Computed values

rev-vdW-DF2//r2SCAN+rVV10 gives H2 adsorbed on a full inhibitor layer of butyl(dimethylamino)dimethylsilane (bound by SiMe2(nBu)(NMe2) + H* → SiC6H15* + C2H7N; 2.7 per nm²) on amorphous Al2O3 with 7.2 OH/nm² (cell footprint 1.11 nm²) (remark: r2SCAN+rVV10 missed its lab check on layers' densities and losses; one patch of a glass that a learned potential made; the slab has a lower form) a molecular adsorption energy (negative if bound) of -0.05 eV. transition-state theory on rev-vdW-DF2//r2SCAN+rVV10 gives the reaction OMe* + MoOCl4 → Cl* + MoOCl3(OMe) on α-cristobalite SiO2(101) with 4.9 OCH3 per nm² (1.63 nm² cell, gas at 10 Pa) (remark: this method missed its lab check on sticking probabilities) a Arrhenius activation energy of the reaction from the adsorbed state (250 °C) of 1.24 eV, a log10 of the rate constant of the reaction from the adsorbed state in s⁻¹ (250 °C) of -0.1, a log10 of the reverse rate constant in s⁻¹ (250 °C) of 1.7 and a log10 of the reaction probability per collision (250 °C) of -13.7. transition-state theory on optB88-vdW//r2SCAN+rVV10 predicts that the reaction [C4H9S]* + MoO2(acac)2 → acac* + [C4H9S]MoO2(acac) (MoO2(acac)2 = bis(acetylacetonato)dioxomolybdenum) at a full inhibitor layer of butanethiol (bound by BuSH → C4H9S* + ½ H2; 5.9 per nm²), less one molecule per cell, on clean Mo(110) surface (1.54 nm² periodic slab, gas held at 10 Pa) (remark: not checked against measurements; from a constrained structure, not a true saddle; the separated products may be too high; the top may be a constrained point on the way into the layer; with estimated vibrations) has a log10 of the net rate per site in s⁻¹, ignoring competing reactions (150 °C) of -29.9, a log10 of the net rate per site in s⁻¹, ignoring competing reactions (250 °C) of -24.7 and a log10 of the net rate per site in s⁻¹, ignoring competing reactions (350 °C) of -21.1. transition-state theory on rev-vdW-DF2//r2SCAN+rVV10 gives the reaction O-H* + Mo(NMe2)4 → O-Mo(NMe2)3* + HNMe2 (Mo(NMe2)4 = tetrakis(dimethylamido)molybdenum) on amorphous HfO2 with 6.7 OH/nm² (1.19 nm² periodic slab, gas held at 10 Pa) (remark: this method missed its lab check on sticking probabilities; a spin crossing wasn't calculated; a structure isn't fully relaxed; its electronic state is in doubt; one patch of a glass that a learned potential made; the path was followed in a higher electronic state) a log10 of the net rate per site in s⁻¹, ignoring competing reactions (150 °C) of 3.2, a log10 of the net rate per site in s⁻¹, ignoring competing reactions (250 °C) of 1.4, a log10 of the net rate per site in s⁻¹, ignoring competing reactions (350 °C) of 0.2 and a log10 of the net rate per site in s⁻¹, ignoring competing reactions (450 °C) of -0.7. RPBE//r2SCAN+rVV10 gives the reaction C6H5S* + H2O → PhSH + OH* at a full inhibitor layer of benzenethiol (bound by PhSH → C6H5S* + ½ H2; 5.4 per nm²) on clean Cu(111) surface (cell footprint 1.48 nm²) (remark: r2SCAN+rVV10 missed its lab check on layers' densities and losses; includes a rearrangement of the surface) an activation barrier (from the adsorbed state) of 0.39 eV. transition-state theory on optB88-vdW//r2SCAN+rVV10 predicts that the reaction Ru(EtCp)2 → C14H17Ru* + H* (by C-H scission, on the surface's metal atoms; Ru(EtCp)2 = bis(ethylcyclopentadienyl)ruthenium) at a full inhibitor layer of octylphosphonic acid (bound by OctPO3H2 → PC8H18O3* + ½ H2; 5.0 per nm²), less one molecule per cell, on pristine TiN(100) (1.78 nm² periodic slab, gas held at 10 Pa) (remark: not checked against measurements; a lower path may exist; from a constrained structure, not a true saddle; its electronic state is in doubt; with estimated vibrations) has a Arrhenius activation energy of the reaction from the adsorbed state (250 °C) of 3.35 eV and a log10 of the rate constant of the reaction from the adsorbed state in s⁻¹ (250 °C) of -18.8. transition-state theory on optB88-vdW//r2SCAN+rVV10 gives bis(hexafluoroacetylacetonato)copper adsorbed on a full inhibitor layer of aniline (bound by aniline → C6H6N* + ½ H2; 1.9 per nm²) on bare Ru(0001) (1.57 nm² cell, gas at 10 Pa) (remark: not checked against measurements; with estimated vibrations) a log10 of the equilibrium fractional coverage by the intact molecule, ignoring reactions (250 °C) of 0.0. transition-state theory on rev-vdW-DF2//r2SCAN+rVV10 gives the reaction O-[C3H9Si]* + Ru(EtCp)2 → O-Ru(EtCp)* + [C3H9Si]EtCp (Ru(EtCp)2 = bis(ethylcyclopentadienyl)ruthenium) at a full inhibitor layer of (dimethylamino)trimethylsilane (bound by SiMe3(NMe2) + H* → SiC3H9* + C2H7N; 3.3 per nm²), less one molecule per cell, on Si0.5Ge0.5(100) surface in which each Si–Ge dimer has OH on Si and H on Ge, with the OH alternating between the two sides of the row (1.22 nm² periodic slab, gas held at 10 Pa) (remark: not checked against measurements; from a constrained structure, not a true saddle; one random arrangement of the alloy; with estimated vibrations) a log10 of the rate constant of the reaction from the adsorbed state in s⁻¹ (250 °C) of -37.3. transition-state theory on HSE06-D3(BJ)//r2SCAN+rVV10 predicts that the reaction N-H* + Hf(NMe2)4 → N-Hf(NMe2)3* + HNMe2 (Hf(NMe2)4 = tetrakis(dimethylamido)hafnium) at a full inhibitor layer of pinacolborane (bound by HBpin + H* → BC6H12O2* + H2; 1.7 per nm²) on a-Si3N4 with an areal density of 4.3 per nm² for NH2 and 4.3 per nm² for NH (1.16 nm² periodic slab, gas held at 10 Pa) (remark: not checked against measurements; its edge-sharing tetrahedra may be unusually reactive; one patch of a glass that a learned potential made; the slab has a lower form; with estimated vibrations) has a log10 of the net rate per site in s⁻¹, ignoring competing reactions (150 °C) of -16.1, a log10 of the net rate per site in s⁻¹, ignoring competing reactions (250 °C) of -14.6 and a log10 of the net rate per site in s⁻¹, ignoring competing reactions (350 °C) of -13.6. transition-state theory on rev-vdW-DF2//r2SCAN+rVV10 predicts that the reaction HfCl4 → HfCl3* + Cl* at a full inhibitor layer of 3-hexyne (bound by hexyne + H* → C6H11*; 2.8 per nm²) on Cu2O(100) model of the Cu native oxide, with 5.6 bridging OH sites per nm² (1.43 nm² periodic slab, gas held at 10 Pa) (remark: not checked against measurements; from a constrained structure, not a true saddle; in the adsorbed product the ligand only bridges to the surface; no saddle was found; the product can fall back, so it assumes a further step that takes 1 s; with estimated vibrations) has a log10 of the net rate per site in s⁻¹, ignoring competing reactions (150 °C) of -0.5, a log10 of the net rate per site in s⁻¹, ignoring competing reactions (250 °C) of -2.8 and a log10 of the net rate per site in s⁻¹, ignoring competing reactions (350 °C) of -4.3. optB88-vdW//r2SCAN+rVV10 gives the reaction [C4H9S]* + Mo(PhEt)2 → [C4H9S]Mo(PhEt)* + PhEt (Mo(PhEt)2 = bis(ethylbenzene)molybdenum) at a full inhibitor layer of butanethiol (bound by BuSH → C4H9S* + ½ H2; 6.1 per nm²), less one molecule per cell, on bare W(110) (1.48 nm² cell) (remark: not checked against measurements; a structure isn't fully relaxed; from a constrained structure, not a true saddle; the reference layer relaxed to a lower form) a transition-state energy (relative to the separated reactants) of 4.95 eV. transition-state theory on HSE06-D3(BJ)//r2SCAN+rVV10 predicts that bis(tert-butylimido)bis(dimethylamido)molybdenum adsorbed on Si(100)-2×1:H, with a single H on every dimer atom (2.36 nm² periodic slab, gas held at 10 Pa) (remark: not checked against measurements) has a log10 of the equilibrium fractional coverage by the intact molecule, ignoring reactions (250 °C) of -8.3.